First-principles data

Within PBEsol, the (11-21) surface of Ta6CN2 [P-31m] is found to have an electron work function of 4.3 eV.

Within r²SCAN, the (001) surface plane of Pd4Sb [C2/m] is found to have an electron work function of 4.8 eV.

The (131) surface plane of VCoB3 [Cmcm] (spin polarization neglected) was studied in r²SCAN, where its electron work function equals 4.9 eV.

Within r²SCAN+rVV10, the (110) surface plane of Lu4Pd3 [I4/mmm] is found to have an electron work function of 3.4 eV.

Within r²SCAN, the (0001) surface plane of NaBC [P63/mmc] is found to have an electron work function of 3.0 eV.

Within r²SCAN, the (11-24) surface plane of BaPd2Sn [P63/mmc] is found to have an electron work function of 3.2 eV.

Within r²SCAN, the (010) surface plane of YPd5In [Cmmm] is found to have an electron work function of 4.3 eV.

The (01-11) surface plane of Bi8Se [P-3m1] was studied in r²SCAN+D4, where its electron work function equals 4.2 eV.